Calculated properties

Boltzmann equation in r²SCAN run on MgZnSi2P4 (I-4) finished: share of the lattice thermal conductivity that is tunnelling between modes at 300 K by the Boltzmann equation in r2SCAN = 0.57 %, ratio of the best direction's lattice thermal conductivity to the worst's at 300 K by the Boltzmann equation in r2SCAN = 1.01, lattice thermal conductivity in its worst direction at 300 K by the Boltzmann equation in r2SCAN = 19.44 W/(m K), mean width of the phonons, as a share of their frequency, at 300 K by the Boltzmann equation in r2SCAN = 0.70 %, mean lattice thermal conductivity in r2SCAN at 300 K = 19.5 W/(m K)
r²SCAN run on Ti5Ge2Sb2 (Cmce) finished: net magnetic moment = 0.00 μB per atom
revTPSS run on Co21Ga2B6 (Fm-3m) finished: volume = 9.5 Å³ per atom
r²SCAN+rVV10 run on TlHPO3 (P2_1/c) finished: volume = 14.6 Å³ per atom